| compound | symmetry | theory | average volume per atom [Å^3/atom] |
|---|---|---|---|
| Rh5Sn | Cmmm | HSE | 14.4 |